DFT results

When near-interfacial O_i defect in an a-Al2O3/a-InGa3Zn2O8 stack (2.4 Å from interface 1 in a-Al2O3, coordinated by 3 Al and 1 O in the 0 charge state and by 4 Al in the -2 charge state) is calculated with HISS (remark: one site in one model; shallow levels aren't counted), the stable charge state at the a-InGa3Zn2O8 VBM is 0.00 e and the charge state of lowest formation energy at the conduction band minimum of amorphous InGa3Zn2O8 is -2 e.